Computed values

When CaZnPH (R-3m) is calculated with PBEsol, the compression modulus is 66 GPa.

We ran PBEsol on Nb4V2CN5 (P3m1) and found that its compression modulus is 331 GPa.

When WPt₅ (P6̄2m) is calculated with HSE06, the compression modulus is 303 GPa.

We ran PBEsol on SnPb₂SiO₈ (C2/m) and found that its compression modulus is 167 GPa.

We ran GFN1-xTB (tight binding) on Ga₂AlAs₃ (P3̄m1) and found that its compression modulus is 73 GPa.

We ran PBEsol on Hf2NiIr (Fm-3m) and found that its compression modulus is 195 GPa.

We ran r²SCAN on LaTeF (P4/nmm) and found that its compression modulus is 71 GPa.

We ran PBEsol on AgCuAl₆ (Cmmm) and found that its compression modulus is 97 GPa.

We ran PBEsol on Cu2Ag5 (C2/m) and found that its compression modulus is 129 GPa.

We ran PET-MAD-S 1.6 (machine-learned potential) on BaPdHgIn (R3m) and found that its compression modulus is 48 GPa.

When Zn₃CdBi₂P₂N₈ (P1) is calculated with PBEsol, the compression modulus is 141 GPa.

When TaNi (P4/nmm) is calculated with PBEsol, the compression modulus is 230 GPa.